Simulation summary

compound & case & theory & remark & initial-state ΔBE(O 1s) vs. the O mean in the defect-free film [eV] & ΔE$_{B}$(O 1s, initial state) with respect to the same site in the defect-free cell [eV] \\
\hline
InGaZnO$_{4}$ (amorphous, quench rate = 270 K/ps) & O atom (bonded to 1 In and 2 Ga; 3.90 Å from the defect) at an O vacancy holding one H (charge -1; as H on metal; the missing O was bonded to 1 In and 3 Zn; nearest metals In at 1.6 Å, In at 1.8 Å, Zn at 2.0 Å, Zn at 3.6 Å and In at 3.9 Å) & r²SCAN & not checked against measurements; a learned potential made the glass; metals trap two of the electrons, and in HSE06 such forms are almost never as stable as charge +1; includes a lasting rearrangement of the glass; without the cell's charged background, about 0.2 eV higher per unit of positive charge; with the core hole its sign may differ & 0.31 & 0.16 \\